Computed values

crystal; space group; system; functional; remark; result
BaCuAl6; P4/mmm; -; DFT (PBEsol); without LO-TO splitting; highest phonon wavenumber at q = 0 (without LO–TO splitting) 388 cm⁻¹
NaAgN2O6; R-3, #148; -; DFT (PBEsol); -; "speed of sound (shear waves, polycrystal) 1.854 km/s; elastic Debye temperature θD 267.6 K"
ordered Cs0.75Rb0.25Cl; Cmmm, #65; -; DFT (PBEsol); -; low-frequency dielectric constant 6.0
RbAgTe; P-6m2, #187; -; ωB97X; -; computed direct gap Eg,dir 5.368 eV
Ti4AuAsN2; P-6m2, #187; -; DFT (PBEsol); -; bulk modulus 193 GPa
CaLaNi2Si4; Amm2; at 6 GPa; PET-MAD-S 1.6 (machine-learned potential); -; lowest optical-branch frequency at the BZ center (negative for an imaginary mode) 93.36 cm⁻¹
Rb4ZnP2; R-3m, #166; -; r2SCAN meta-GGA; -; computed bandgap energy 1.10 eV
Mg2ZnO3; P4/nmm; -; TASK; -; computed direct gap Eg,dir 4.970 eV